First-principles data

amorphous SiO2 with 4.1 OH per nm², reaction O-H* + SiH2(NEt2)2 → O-SiH2(NEt2)* + HNEt2 (first ligand exchange), 1.45 nm² cell by HSE06-D3(BJ)//r²SCAN+rVV10 (remark: r2SCAN+rVV10 missed its lab check on barriers; a higher saddle may lie on the way; one patch of a glass that a learned potential made) -> surface reaction barrier from the adsorbed reactant, E_act 0.22 eV, energy of the transition state above the separated reactants -1.05 eV, E_a,overall incl. desorption (largest energy increase from any state to a later one) 0.27 eV
clean buckled-dimer Si(100)-p(2×2), reaction SiMe3Cl → SiMe3* + Cl* (dissociative adsorption), 1.18 nm² simulation cell by rev-vdW-DF2//r²SCAN+rVV10 (remark: r2SCAN+rVV10 missed its lab check on barriers) -> surface reaction barrier from the adsorbed reactant, E_act 0.36 eV, energy of the transition state above the separated reactants -0.29 eV, reverse barrier 1.80 eV, maximum uphill energy along the reaction pathway, from any state to any later one 0.36 eV